Computed values

With r2SCAN meta-GGA, we obtain for tetragonal Ba<sub>2</sub>MgPt<sub>3</sub>Ga<sub>4</sub> [P-4m2] an imaginary part of the interband dielectric function at 0.5 eV of 77, an imaginary part of the interband dielectric function at 0.75 eV of 44, an imaginary part of the interband dielectric function at 1 eV of 28, an imaginary part of the interband dielectric function at 1.25 eV of 19, an imaginary part of the interband dielectric function at 1.5 eV of 21 and an imaginary part of the interband dielectric function at 2 eV of 15. With r2SCAN meta-GGA, we obtain for orthorhombic RhAl<sub>5</sub> [Pmma] an imaginary part of the interband dielectric function at 3 eV of 15 and an imaginary part of the interband dielectric function at 5 eV of 6.1. Calculations on hexagonal TiTaCAs [P-6m2] with r2SCAN meta-GGA yield an imaginary part of the interband dielectric function at 0.5 eV of 57, an imaginary part of the interband dielectric function at 0.75 eV of 44, an imaginary part of the interband dielectric function at 1 eV of 38, an imaginary part of the interband dielectric function at 1.25 eV of 34, an imaginary part of the interband dielectric function at 1.5 eV of 29 and an imaginary part of the interband dielectric function at 2 eV of 21. Calculations on orthorhombic V<sub>3</sub>Rh<sub>3</sub>Ir<sub>2</sub> [Immm] with r2SCAN meta-GGA yield an imaginary part of the interband dielectric function at 0.5 eV of 92, an imaginary part of the interband dielectric function at 0.75 eV of 61, an imaginary part of the interband dielectric function at 1 eV of 56, an imaginary part of the interband dielectric function at 1.25 eV of 49, an imaginary part of the interband dielectric function at 1.5 eV of 50 and an imaginary part of the interband dielectric function at 2 eV of 48. Calculations on orthorhombic La<sub>2</sub>RhIr<sub>4</sub>B<sub>4</sub> [Fmmm] with r2SCAN meta-GGA yield an imaginary part of the interband dielectric function at 3 eV of 14 and an imaginary part of the interband dielectric function at 5 eV of 9.4. With r2SCAN meta-GGA, we obtain for orthorhombic Ti<sub>3</sub>NSe [Cmcm] an imaginary part of the interband dielectric function at 3 eV of 12 and an imaginary part of the interband dielectric function at 5 eV of 7.4. With r2SCAN meta-GGA, we obtain for orthorhombic Hf<sub>4</sub>Zn<sub>3</sub>Al [Pmm2] an imaginary part of the interband dielectric function at 0.5 eV of 52, an imaginary part of the interband dielectric function at 0.75 eV of 30, an imaginary part of the interband dielectric function at 1 eV of 22, an imaginary part of the interband dielectric function at 1.25 eV of 18, an imaginary part of the interband dielectric function at 1.5 eV of 15 and an imaginary part of the interband dielectric function at 2 eV of 12. Calculations on La3Mg3Zn8 [Immm] with r2SCAN meta-GGA yield an imaginary part of the interband dielectric function at 0.5 eV of 86, an imaginary part of the interband dielectric function at 0.75 eV of 55, an imaginary part of the interband dielectric function at 1 eV of 44, an imaginary part of the interband dielectric function at 1.25 eV of 40, an imaginary part of the interband dielectric function at 1.5 eV of 30 and an imaginary part of the interband dielectric function at 2 eV of 20. With r2SCAN meta-GGA, we obtain for trigonal Hf<sub>3</sub>V<sub>8</sub>Mo [P3m1] an imaginary part of the interband dielectric function at 3 eV of 21 and an imaginary part of the interband dielectric function at 5 eV of 9.3. With r2SCAN meta-GGA, we obtain for CaAu12 [I4/mmm] an imaginary part of the interband dielectric function at 0.5 eV of 105, an imaginary part of the interband dielectric function at 0.75 eV of 47, an imaginary part of the interband dielectric function at 1 eV of 31, an imaginary part of the interband dielectric function at 1.25 eV of 25, an imaginary part of the interband dielectric function at 1.5 eV of 17 and an imaginary part of the interband dielectric function at 2 eV of 8.1. With r2SCAN meta-GGA, we obtain for tetragonal SrMg<sub>2</sub>GaSi [I4mm] an imaginary part of the interband dielectric function at 3 eV of 13 and an imaginary part of the interband dielectric function at 5 eV of 5.3. Calculations on tetragonal MnCo<sub>3</sub> [I4/mmm] with r2SCAN meta-GGA yield an imaginary part of the interband dielectric function at 3 eV of 14 and an imaginary part of the interband dielectric function at 5 eV of 6.8.